First-principles data

Compound & Space group & Case & Functional & Configurational energy relative to the ordered R3m structure containing 14% unlike pairs [meV/atom] \\
\hline
S4Se3Zn7 & R3m, no. 160 & R3m-type order, 43% pairs of dissimilar atoms & Stillinger-Weber (force field) & 2.359 \\